Calculated properties

Crystal  Case  Functional  Largest local magnetic moment (spin contribution) [Bohr magnetons]
cubic CaTiO3  neutral titanium-on-calcium antisite (Ti_Ca), supercell size: 40 atoms  PBE  1.576